DFT results

## Pb4Th5 [P6_3/mcm], Sn replacing Pb (8-fold site), 1 out of 16
PBEsol results
density of states within about 0.4 eV of the Fermi energy: 0.896 states/eV per atom